First-principles data

Q: What does TASK give for an O vacancy near the interface of SiO$_{2}$ on polar GaN surfaces (amorphous SiO$_{2}$ on GaN(0001) (Ga face), interface no. 1, 2.5 Å from the interface into the SiO$_{2}$, site with 2 Si nearest neighbours) (remark: one site in one model; a metastable level in HSE06; the same calculation in HSE06 missed its lab check)?
A: The thermodynamic charge-state transition energy (+1/0) from the valence band top of GaN is 0.50 eV.

Task: estimate the TASK result for missing N atom near the interface of an Al$_{2}$O$_{3}$ film on GaN(0001) (GaN (0001) Ga-face against Al$_{2}$O$_{3}$, interface 1, 4.1 Å into GaN, site bonded to 4 Ga) (remark: one site in one model; the same calculation in HSE06 missed its lab check).
Answer: thermodynamic charge-state transition energy (+1/0) from the valence band top of GaN 2.52 eV and thermodynamic charge-state transition energy (0/-1) from the valence band top of GaN 2.56 eV

Q: What does HSE06 hybrid DFT give for an N vacancy near the interface of Si$_{3}$N$_{4}$ on polar GaN surfaces (amorphous Si$_{3}$N$_{4}$ on GaN(000-1) (N face), interface no. 2, 5.3 Å from the interface into the Si$_{3}$N$_{4}$, site with 3 Si nearest neighbours) (remark: one site in one model; the glass itself may hold the carrier; this method missed its lab check)?
A: The thermodynamic charge-state transition energy (0/-1) from the valence band top of GaN is 2.61 eV, the thermodynamic transition level (0/-1), energy below the conduction band edge of GaN is 0.60 eV, the 0/-1 trap level above the valence band edge of amorphous Si$_{3}$N$_{4}$ is 2.17 eV and the (0/-1) charge transition level below the CBM of amorphous Si$_{3}$N$_{4}$ is 2.28 eV.